Computed values

Within r2SCAN+U+rVV10, AgFeO$_{4}$Se in P$\bar{1}$ is found to have a formation energy of -0.98 eV/atom.